Simulation summary

With r2SCAN+D3(BJ), we obtain for orthorhombic Ta2NbAsO10 [Amm2, #38] a theoretical energy gap of 3.56 eV. Calculations on monoclinic TiSiC2 [Pm, #6] (Pm chemical order, 67% hetero-pairs) with PBE0 yield a theoretical energy gap of 2.36 eV. Calculations on ScY2InO6 [R3] with r2SCAN yield an electron band mass of 0.49 m₀. Calculations on cotunnite (lead dichloride) (+2.25% equibiaxial strain in (010), other strain components zero) with PBE yield an orientationally averaged effective hole mass (harmonic average) of 2.593 m₀, a strain energy of 3.039 meV/atom and an average in-plane normal stress (+ tensile, − compressive) of 0.695 GPa. With r2SCAN, we obtain for Co2MnFe3O8 [R-3m] a total magnetic moment per atom of 0.91 μ_B/atom. With revTPSS, we obtain for tetragonal Fe3Co2Pt [P4/mmm, #123] a formation energy per atom of -0.10 eV atom⁻¹. Calculations on orthorhombic VCoSi [Pnma, #62] ((001) biaxial strain, ε = -0.5%) with PET-OMAD-S (machine-learned potential) yield a strain energy of 0.704 meV/atom and an average in-plane normal stress (+ tensile, − compressive) of -1.942 GPa. With revPBE, we obtain for orthorhombic CdHgZnTe3 [Imm2, #44] a formation energy per atom of -0.38 eV atom⁻¹. Calculations on MgZnO2 [R-3m] (+4.5% uniaxial strain along [0001], other dimensions held) with PBE yield a nearest-neighbor distance averaged over all atoms of 2.166 Å, a shortest Mg–neighbor distance in the first coordination shell of 2.152 Å and a longest Mg bond length in the first coordination shell of 2.152 Å. Calculations on orthorhombic MgCdSeTe [Pmm2, #25] with PBEsol yield a theoretical minimum direct band gap of 1.132 eV. With PBE, we obtain for tetragonal Pb2SnTiO6 [P4mm, #99] a cell parameter a of 5.669 Å, a lattice parameter c of 4.306 Å, a ρ_calc of 8.125 g/cc, a nearest-neighbor distance averaged over all atoms of 2.065 Å, a shortest Ti–neighbor distance in the first coordination shell of 1.752 Å and a longest Ti bond length in the first coordination shell of 1.752 Å. With PBEsol, we obtain for hexagonal Ti3Co3Ge2Si [P-62m, #189] a formation energy per atom of -0.75 eV atom⁻¹. Calculations on tetragonal ReMoO6 [P4/mmm, #123] ((001) biaxial strain, ε = -2%) with PBE yield a mean atomic volume of 13.2 Å3/atom. Calculations on tetragonal Fe6PtAu [P4/mmm, #123] with vdW-DF-cx (remark: doubtful: it includes the strain energy of another functional's geometry) yield a formation energy per atom of 0.07 eV atom⁻¹. With PBE, we obtain for orthorhombic In5P2As2Sb [Imm2, #44] ((001) biaxial strain, ε = +1.5%) a cell parameter a of 4.438 Å, a b-axis lattice constant of 22.25 Å, a lattice parameter c of 6.065 Å, a ρ_calc of 5.033 g/cc, a nearest-neighbor distance averaged over all atoms of 2.648 Å and a shortest P–neighbor distance in the first coordination shell of 2.594 Å. Calculations on tetragonal BaCu2O2 [I4_1/amd, #141] ((100) biaxial strain, ε = -4.5%) with PBE yield a theoretical minimum direct band gap of 1.073 eV. Calculations on hexagonal YIn2GaO6 [P-6m2, #187] with GW (G₀W₀@PBE) yield a theoretical energy gap of 2.32 eV. Calculations on MnCoPd3Ni3 [P-4m2] with PW91 yield a theoretical energy gap of 0.00 eV. Calculations on BaSrSb4O12 [P2/m] with HSE06@PBE yield a theoretical minimum direct band gap of 4.701 eV. Calculations on willemite-II silicon nitride [I-43d, #220] with LDA (remark: doubtful: it includes the strain energy of another functional's geometry) yield a formation energy per atom of -1.40 eV atom⁻¹. In the lab, Si3N4 (β, P63) shows a formation enthalpy of -827.8 kJ/mol. With PET-OMat-S (machine-learned potential), we obtain for tetragonal ZrAl8 [I4/mmm, #139] (remark: without LO-TO splitting) a maximum zone-center phonon frequency (no LO-TO splitting) of 296 1/cm. Calculations on B6Sb [R-3m] with MACE-MPA-0 (machine-learned potential) (remark: without LO-TO splitting) yield a maximum zone-center phonon frequency (no LO-TO splitting) of 869 1/cm. With HSEsol, we obtain for cubic perovskite rubidium magnesium fluoride [Pm-3m, #221] a theoretical energy gap of 9.42 eV. Calculations on rhombohedral Sn2CSi2 [R3m, #160] with PW91 yield a formation energy per atom of 0.65 eV atom⁻¹. With SevenNet-l3i5 (machine-learned potential), we obtain for monoclinic Ag2HgSiO4 [Pc, #7] (uniaxial strain ∥ [010]: +0.8%) a strain energy of 0.148 meV/atom and a σ_uniaxial (tensile > 0) of 0.396 GPa. Calculations on Au2Ni2Pd2InGe [P3m1] with SevenNet-l3i5 (machine-learned potential) yield a mean atomic volume of 16.2 Å3/atom. Calculations on monoclinic LiAg2CrF6 [P2_1/c, #14] with PBE+U yield a maximum atom-resolved spin moment of 2.920 μ_B. With r2SCAN+D4+SOC, we obtain for orthorhombic K2AuF5 [Cmcm, #63] a theoretical minimum direct band gap of 1.179 eV. With PBE+D3(BJ), we obtain for zinc-blende germanium carbide [F-43m, #216] (uniaxial strain ∥ [111]: +3.6%) a mean atomic volume of 12.3 Å3/atom. Calculations on orthorhombic RbCoAsO4 [Pna2_1, #33] with r2SCAN yield a maximum atom-resolved spin moment of 2.650 μ_B. With PBEsol, we obtain for trigonal K3NaCr2O8 ((10-10) biaxial strain, ε = +2%) a strain energy of 1.742 meV/atom and an average in-plane normal stress (+ tensile, − compressive) of 0.852 GPa. Calculations on Ag3Cu3Sn2 [Pm] with PBEsol yield a formation energy per atom of 0.02 eV atom⁻¹.